First-principles data

According to G₀W₀@r²SCAN, Sc3OsC4 (No. 71) has an inelastic lifetime τ of 2 eV electrons in the G0W0 approximation of 7.1 fs, an inelastic mean free path of electrons at 2 eV from one-shot GW of 1.99 nm, an inelastic mean free path of electrons at 5 eV from one-shot GW of 0.5 nm, a G0W0 quasiparticle lifetime of holes 2 eV below the Fermi level of 5.2 fs and a hot-hole inelastic mean free path λ_h at 2 eV from one-shot GW of 2.2 nm. According to G0W0 with spin-orbit coupling, AgZn2InTe4 (No. 82) has a calculated band gap of 1.19 eV. At the r²SCAN level, BaSn3O4 (No. 190) shows an atomic volume of 19.5 Å³ per atom. According to r²SCAN+rVV10, AlSiTe3 (No. 162) has an atomic volume of 29.2 Å³ per atom.